Computed values

formula & space group & system & theory & remark & result \\
\hline
cubic SrTiO3 & Pm-3m & Cr on Ti's site & DD-RSH-CAM & this method missed its lab check on levels & emission width at 300 K (electron capture at charge 0) 0.78 eV \\
amorphous InGaZnO4 & - & Zn atom (neighbours O at 1.88, 1.91, 1.98 and 2.06 Å; nearest metal In at 2.92 Å; 2.21 Å from the defect) at interstitial H (charge +1; as a hydroxyl; nearest metals Zn at 2.2 Å, In at 2.5 Å, In at 2.6 Å, Ga at 2.6 Å and In at 2.7 Å) & r²SCAN & not checked against measurements; a learned potential made the glass; without the cell's charged background, about 0.2 eV higher per unit of positive charge; with the core hole its sign may differ & initial-state Zn 1s binding-energy shift (relative to its element's mean in the defect-free film) 0.65 eV; initial-state Zn 1s binding-energy shift (relative to the same atom without the defect) 0.59 eV \\
clean GaN(0001)-2×2 with Ga adatoms & - & reaction AlCl3(g) → AlCl2* + Cl* (dissociative adsorption; AlCl2 goes to the Ga adatom and Cl to the Ga rest atom) at an adatom and the nearest rest atom (bare Ga and bare Ga), 1.05 nm² cell & rev-vdW-DF2//r2SCAN+rVV10 & not checked against measurements & adsorption energy before reaction (negative if bound) -2.19 eV \\
the gas-phase dissociative electron attachment e⁻ + Pd(acac) → Pd⁻ + acac & - & acac: acetylacetonato & B2GP-PLYP-D3(BJ)//ωB97X-D3(BJ) & not checked against measurements & thermochemical threshold energy at 0 K 2.18 eV \\
surface reaction Ni(PF3)4(ads) → Ni(PF3)3(ads) + PF3(ads) on Ni/Si-terminated NiSi(111) with preadsorbed Si at a coverage of 13.0 nm⁻² & - & supercell area of 1.54 nm² & RPBE//rev-vdW-DF2 & the surface itself rearranges; the search may have missed a lower arrangement of the layer & reverse activation barrier from the separately adsorbed products 0.85 eV; energy of the transition state relative to the gas-phase reactant 1.37 eV \\
oxygen interstitial in the subsurface region of tetragonal WSi2(112) (Si-terminated) & - & least strongly bound atom of the O adlayer (4.8 nm⁻², 4 per cell), lowest-energy site at a depth of 2.15 to 4.3 Å, other adatoms remaining on the surface & r2SCAN+rVV10 on rescaled rev-vdW-DF2 geometries & the same calculation in rev-vdW-DF2 missed its lab check on pure metals & energy relative to O on the surface 4.54 eV \\
amorphous In-Ga-Zn oxide (In:Ga:Zn = 2:2:1) & - & O atom (bonded to 2 In and 1 Ga at 1.81 to 2.20 Å), defect-free, quenched sample 8 & r²SCAN & such values missed their lab check; a learned potential made the glass & quadrupole coupling C_Q of ¹⁷O 6.40 MHz; field-gradient asymmetry η 0.60 \\
ordered Hf0.5Zr0.5O2 & Pc & (F_O + V_Zr) complex, polar orthorhombic phase, alternating Hf/Zr (001) layers, charge state -1, O site coordinated by 2 Hf (2.04–2.13 Å) and 1 Zr (2.17 Å) & r²SCAN & - & Bader charge of Hf (one atom 2.8 Å from the defect's centre) 2.67 e; Bader charge of O (one atom 3.2 Å from the defect's centre) -1.33 e; Bader charge of O (one atom 3.3 Å from the defect's centre, the lower in value of 2 sorts there) -1.35 e; Bader charge of O (one atom 3.3 Å from the defect's centre, the higher in value of 2 sorts there) -1.28 e; Bader charge of O (one atom 3.5 Å from the defect's centre) -1.33 e; Bader charge of O (one atom 3.6 Å from the defect's centre) -1.25 e \\
amorphous In-Ga-Zn oxide (In:Ga:Zn = 5:1:3) & - & In atom (neighbours O at 2.08, 2.12, 2.14 and 2.29 Å; nearest metal Ga at 2.99 Å; 1.94 Å from the defect) with the most spin in its sphere at an O vacancy (charge +1; the missing O was bonded to 3 In and 1 Zn; nearest metals In at 1.9 Å, In at 2.1 Å, In at 2.7 Å, Zn at 2.7 Å and In at 3.6 Å) & r²SCAN & a learned potential made the glass; it may ionize in a larger cell; this form is never the stable one in HSE06 & net s spin on the atom (in its PAW sphere) 0.079 electrons; net p spin on the atom (in its PAW sphere) 0.069 electrons; net d spin on the atom (in its PAW sphere) 0.007 electrons \\
decomposition of surface-bound CH3CH2CHC to surface-bound CH2CH2CHC and hydrogen adatom on Ru(0001) & - & - & r2SCAN+rVV10//rev-vdW-DF2 & not checked against measurements & reaction energy (each species adsorbed separately) -0.23 eV \\
cubic boron nitride & - & Mo_B, defect conc. 1E20/cm3, q = +1, 2 unpaired e⁻, excl. free-carrier scattering & HSE06 (partly with r2SCAN force constants) + T-matrix and Boltzmann transport & the same calculation in r2SCAN missed its lab check on dopants that give free carriers; the defect's scattering is probably a little low; leaves out scattering by the defect's spin or reorientation; from a small supercell, whose images affect the defect strongly & mean phonon-defect scattering rate from the force-constant change alone (3 THz) 0.61 ns⁻¹; mean phonon-defect scattering rate from the force-constant change alone (4 THz) 2.3 ns⁻¹; mean phonon-defect scattering rate from the force-constant change alone (6 THz) 20 ns⁻¹; mean phonon-defect scattering rate from the force-constant change alone (8 THz) 210 ns⁻¹; mean phonon-defect scattering rate from the force-constant change alone (12 THz) 170 ns⁻¹; mean phonon-defect scattering rate from the force-constant change alone (16 THz) 120 ns⁻¹ \\
a-SiO2 surface with OH coverage of 4.1 nm⁻² & - & etch step (*O)2SiF2 + PF3(g) → (*O)SiF3 + *OPF2 (PF3 breaking the Si-O back bond; once the site has reacted with 1 HF), at the Si atom initially bonded to two F (1.57, 1.58 Å) and two O (1.60, 1.61 Å), 1.61 Å bond cleaved, 1.45 nm² surface cell & RPBE//r2SCAN+rVV10 & r2SCAN+rVV10 missed its lab check on barriers; one patch of a glass that a learned potential made; one site of one small amorphous model; the surface is metastable, as it has a lower form & activation barrier (from the adsorbed state) 2.30 eV; transition-state energy (relative to the separated reactants) 2.38 eV; reverse barrier 2.20 eV; overall barrier (largest rise from any state to a later one) 2.38 eV \\
solute H4SiO4 in liquid H2O & - & singlet, protonated at O ×4; ligand, in any protonation state: silicate & B3LYP-D4/C-PCM with 12 explicit outer waters & - & mean number of hydrogen bonds donated to the outer waters 4; mean number of hydrogen bonds accepted from the outer waters 5 \\
wurtzite-phase Al0.67Sc0.33N (0001) layer between two grounded Ti-terminated TiN (111) contacts & - & monodomain ordered-alloy ferroelectric (zigzag minority-cation chains) 16 cation layers thick, B1 TiN constrained to its in-plane lattice, abrupt interfaces & LDA on r2SCAN+rVV10 geometries & the same calculation in HSE06 missed its lab check; the electrode is strained by up to 5.6% & electron barrier (interface that the polarization points away from) 0.46 eV; electron barrier (interface that the polarization points toward) 1.41 eV; hole barrier (interface that the polarization points away from) 2.35 eV; hole barrier (interface that the polarization points toward) 1.40 eV \\
MgO & Fm-3m & Tc on Mg's site, in its lowest form at each charge & HSE06 & the supercell may bias an open shell's anisotropy; not checked against measurements & lowest principal value of the elastic dipole (positive if it expands the crystal) (charge 0) 2.3 eV; middle principal value of the elastic dipole (positive if it expands the crystal) (charge 0) 2.3 eV; highest principal value of the elastic dipole (positive if it expands the crystal) (charge 0) 4.2 eV \\
N_O in amorphous In-Ga-Zn-O (In:Ga:Zn = 2:3:1) & - & at the oxygen site bound to gallium at 1.86 and 2.06 Å and to indium at 2.20 and 2.23 Å prior to defect formation & r²SCAN & a learned potential made the glass; not checked against measurements, and a related check on crystals missed; one site in one model & transition level above valence band (+1/-1) 0.73 eV \\
polar orthorhombic (Pca21) HfO2 with Ba on 3.12% of the cation sites and compensating vacancies on 1.56% of the O sites & - & (001) film at +2% biaxial strain, one quasi-random Hf31BaO63 cell & r2SCAN+rVV10 & - & effective coordination number of Ba 7.0; mean bond length of Ba 2.610 Å; effective coordination number of Hf 6.5; mean bond length of Hf 2.138 Å; effective coordination number of O 3.3; mean bond length of O 2.140 Å \\
fragmentation of adsorbed CH3CH into CH3 and CH adspecies on Al-terminated RuAl(100) & - & - & r2SCAN+rVV10//rev-vdW-DF2 & not checked against measurements & reaction energy (each species adsorbed separately) 0.08 eV \\
gas-phase reaction Si(CH3)3(NHSi(CH3)3) + cyclo[OSiH2OSiH2OSiH2] → Si(CH3)3(NHSiH2OSiH2OSiH2OSi(CH3)3) & - & second reactant: a molecular model of a siloxane ring of three Si; surface modeled: silica & ωB97M-V//ωB97X-D3(BJ) & - & Eckart tunneling factor at the highest transition state (100 °C) 1; Eckart tunneling factor at the highest transition state (200 °C) 1; Eckart tunneling factor at the highest transition state (300 °C) 1; Eckart tunneling factor at the highest transition state (400 °C) 1 \\
one Re atom on a free-standing pristine MoTe2 monolayer with the trigonal prismatic 1H structure & - & adsorption geometry, 63-atom sheet under periodic boundary conditions & HSE06+rVV10 on r2SCAN+rVV10 geometries & - & highest filled level relative to the vacuum (on the atom's side) -4.89 eV; lowest empty level relative to the vacuum (on the atom's side) -3.76 eV \\
adsorbate-free Al(111) & - & C atom (in C2H5; bonded to 3 H and C) of reacted ZnEt2 (split into C2H5Zn (on Al) and C2H5 (on Al)), adsorbate coverage of 0.91 per nm² & RPBE ΔSCF on r2SCAN+rVV10 geometries & not checked against measurements; other products may be lower & core-level C 1s binding-energy shift (relative to C bonded to 3 H and C in gaseous ZnEt2, after adding the adsorbate-free surface's work function) -1.95 eV \\
gas-phase reaction GaMe(OH)2 → GaMe(OH) + OH & - & - & a collision-limit estimate on CCSD(T)//PBE0-D3(BJ) & not checked against measurements & log10 of an upper bound on the high-pressure rate constant in s⁻¹ (200 °C) -30.8; log10 of an upper bound on the high-pressure rate constant in s⁻¹ (300 °C) -22.2; log10 of an upper bound on the high-pressure rate constant in s⁻¹ (400 °C) -16.2 \\
one H atom on free-standing monolayer h-BN with a divacancy & - & at the transition state for passing through & r2SCAN+rVV10 & - & harmonic wavenumber of the guest with the sheet held still (highest mode) 3292 cm-1; harmonic wavenumber of the guest with the sheet held still (2nd highest mode) 1205 cm-1; harmonic wavenumber of the guest with the sheet held still (3rd highest mode) 580 cm-1 \\
clean tungsten (110) surface & - & full inhibitor layer of 1-octanethiol (bound by OctSH → C8H17S* + ½ H2), 1.48 nm² surface unit cell, packing density 6.1 molecules/nm² & RPBE//r2SCAN+rVV10 & r2SCAN+rVV10 missed its lab check on layers' densities and losses & mean reaction energy per molecule -0.70 eV; reaction energy of putting back the most weakly held molecule 0.77 eV \\